Calculated properties

oxygen vacancy near the a-SiO2/β-Ga2O3(-201) interface, 1.7 Å into the β-Ga2O3 from interface 1, total charge 0, reaction: the O vacancy + H2 → 2 H on its cations by r2SCAN + harmonic transition-state theory (remark: one path at one site in one model; only H's modes are counted, with one too many at the saddle; no tunnelling; not checked against measurements) => kinetic isotope effect on the reverse rate, hydrogen over deuterium (at 125 °C) 1.1, kinetic isotope effect on the reverse rate, hydrogen over deuterium (at 400 °C) 1.0